DFT results

1. ZrCoSn in Pnma: r2SCAN magnetisation 0.00 T, size of the spin polarisation at Fermi level 0.0 %, lead of parallel spins over the best other order -32 meV per magnetic atom
2. ScCoSn in Pnma: r2SCAN magnetisation 0.00 T, size of the spin polarisation at Fermi level 0.0 %, lead of parallel spins over the best other order -64 meV per magnetic atom